Computed values

a-InGaZnO4 at a low density of 5.24 g/cm³, Zn atom (bonded to 3 O; to 4 O without the defect; 2.70 Å from the defect) at an O vacancy holding one H (charge +1; as H on metal; the missing O was bonded to 2 Ga and 1 Zn; nearest metals Ga at 1.8 Å, Ga at 2.1 Å, Zn at 2.7 Å, In at 3.6 Å and In at 3.9 Å)
functional: r²SCAN
remark: not checked against measurements; a learned potential made the glass; without the cell's charged background, about 0.2 eV higher per unit of positive charge; with the core hole its sign may differ
ΔE_B(Zn 1s, initial state) with respect to the pristine-film Zn average: 0.65 eV
initial-state chemical shift of the Zn 1s XPS binding energy from the same atom's defect-free value: 0.83 eV

bare Al(111), C atom (in C5MoO5; bonded to O and Mo; one of 5 alike) of the adsorbed product of the step Mo(CO)6 → Mo(CO)5* + CO*, coverage 0.91 per nm²
functional: PBEsol ΔSCF on r2SCAN+rVV10 geometries
remark: its lab check passed, but had no case like this; the product may have lower forms
Fermi-referenced C 1s XPS binding energy calibrated to a single measured peak: 286.29 eV